Computed values

Ca2AgCd3As4 in P-3m1, No. 164, element: Ca
functional: r2SCAN, initial state alone
average Ca 2p3/2 binding energy in the initial-state approximation: 344.61 eV
range of initial-state Ca 2p3/2 binding energies across sites: 0.04 eV